Calculated properties

Lu2SeSi (R-3m, #166) / HSEsol+SOC / volume per atom: 22.5 Å³/atom
AlLaSe2 (Cm, #8), at 3 GPa / hybrid DFT (HSE06) / volume per atom: 23.6 Å³/atom
C3CsMnN3 (Fm-3m, #225), -1.5% uniaxial strain along [111] / PET-OMat-S (machine-learned potential) / volume per atom: 16.1 Å³/atom
UFe2P2 (P4/nmm), +1.5% biaxial strain in the (001) plane / MS1 / mean density of states in a window of roughly ±0.2 eV centred on E_F: 0.859 states/eV per atom / spin polarisation of the electronic states near the Fermi level: 49.74 % / highest spin magnetic moment among all atomic sites: 0.341 Bohr magnetons
Au3HfNaTe4 (P-43m, #215), +1.2% biaxial strain in the (001) plane / DFT (PBEsol) / directional harmonic mean hole mass ⟨1/m_h*⟩⁻¹: 0.302 m₀ / strain energy: 1.293 meV atom⁻¹ / mean in-plane stress σ_∥ (positive = tensile): 0.593 GPa
yttrium iodide (P6_3/m, #176), on the lattice of NpI3 / PBEsol+U (remark: without LO-TO splitting) / top zone-centre optical mode: 131 cm⁻¹
As2C2O6S2 (C2/c, #15), at 6 GPa / rVV10 (remark: doubtful) / electron band mass: 3.10 m₀
tin ditelluride (R-3m, #166) / rVV10 / volume per atom: 33.1 Å³/atom
Sr2CdO3 (I4/mmm) / SevenNet-l3i5 (machine-learned potential) / elastic stiffness c44: 49.39 GPa / Voigt-Reuss-Hill Poisson ratio ν_VRH: 0.254 / polycrystalline longitudinal sound velocity: 5.180 km/s / S-wave velocity of the polycrystalline material: 2.977 km/s / Debye temperature from elastic constants: 387.4 K
B4Ta3V (Pmm2, #25) / DFT (PBEsol) / volume per atom: 10.6 Å³/atom
MoSe8Ti3 (P-3m1, #164) / r²SCAN+rVV10 / volume per atom: 21.6 Å³/atom
Ba2LaRuO6 (R-3) / PBEsol+SOC / total magnetic moment per atom: 0.30 μB per atom